Formula  Symmetry  Case  Functional  Result
BaF₁₂Nb₂  No. 1  -  DFT (r2SCAN)  static dielectric constant κ 6.5
PbAl2S4  Cccm  holes  r2SCAN + spin-orbit coupling  Seebeck coefficient α for a doping density of 1e+18/cm³ at 600 K 721 μV/K; Seebeck coefficient α for a doping density of 1e+19/cm³ at 600 K 523 μV/K; Seebeck coefficient α for a doping density of 1e+20/cm³ at 600 K 326 μV/K; Seebeck coefficient α for a doping density of 1e+21/cm³ at 600 K 144 μV/K
IrMgO₄  No. 30  calculated at 600 K  DFT (r2SCAN)  median velocity of phonons carrying heat along the best-conducting direction 2.6 km/s; median τ of heat-carrying phonons along the κ_max direction 6.7 ps
Al₂Fe₃Si₃  No. 2  calculated at 600 K  DFT (r2SCAN)  50% quantile of the κL-weighted phonon frequency distribution for a 100 nm grain size 115 1/cm; 90% quantile of the κL-weighted phonon frequency distribution for a 100 nm grain size 302 1/cm
Ca2AsPO7  Cm  holes  HSE06 + spin-orbit coupling  Seebeck coefficient α for a doping density of 1e+18/cm³ at 600 K 760 μV/K; Seebeck coefficient α for a doping density of 1e+19/cm³ at 600 K 562 μV/K; Seebeck coefficient α for a doping density of 1e+20/cm³ at 600 K 364 μV/K; Seebeck coefficient α for a doping density of 1e+21/cm³ at 600 K 170 μV/K
Ba₃O₉PtRuY  No. 12  calculated at 300 K  DFT (r2SCAN)  lattice contribution to the thermal conductivity parallel to a 2.1 W/mK; lattice contribution to the b-axis thermal conductivity 2.0 W/mK; lattice thermal conductivity along the c axis 1.6 W/mK
LaMgSn₂  No. 121  -  HSE06 + spin-orbit coupling  Seebeck coefficient at zero doping and T = 300 K -1 μV/K; Seebeck coefficient at zero doping and T = 600 K 4 μV/K; Seebeck coefficient at zero doping and T = 900 K 12 μV/K
GeScZn  No. 194  -  DFT (r2SCAN)  plasma frequency along the a axis 2.7 eV; plasma frequency ωp along c 1.9 eV